| compound | symmetry | system | functional | remark | result |
|---|---|---|---|---|---|
| In3GaP3Sb | Amm2 | (010) surface, 20.9 Å film | DFT-HSE06 | - | theoretical energy band gap 0.72 eV |
| Pt2AgGa2 | P4/mbm | - | DFT-PBEsol | - | bulk elastic modulus 175 GPa |
| Mo2WCr3C6 | P3m1 | manganese-for-chromium substitution (site 2 of 3), 8.33% Mn | DFT-r2SCAN | - | cell parameter a 2.826 Å; cell parameter along the c axis 16.21 Å; average bond length at the dopant site (6 nearest neighbors) 2.054 Å; relative change in volume per atom -0.168 % |
| ordered Ga0.5Al0.5As | Imm2 | (100) surface plane, 9.3 Å film | DFT-PBEsol | doubtful | electronic density of states near the Fermi level (within about 0.2 eV) 0.172 states/eV per atom |
| In5CoYb | P4/mmm | neutral cobalt interstitial, 28-atom cell, from the pure elements | DFT-HSE06 | doubtful: it includes the strain energy of another functional's geometry | defect formation energy -0.63 eV |
| NiPt2Ru3 | P3m1 | - | DFT-HSE06 | doubtful: it includes the strain energy of another functional's geometry | formation energy from the elements 0.12 eV/atom |
| GaZn2LaGe | Imm2 | - | BLYP | doubtful: it includes the strain energy of another functional's geometry | formation energy from the elements -0.37 eV/atom |
| Ti2Zr3Mg | P4/mmm | silver-for-magnesium substitution, 1 in 4 | DFT-PBEsol | - | energy of substitution -0.20 eV |